Computed values

ordered Zr0.25Ti1.75N in Imm2; LDA (remark: doubtful: it includes the strain energy of another functional's geometry); energy of mixing from Zr2N and Ti2N in the P42/mnm structure: 31.23 meV/atom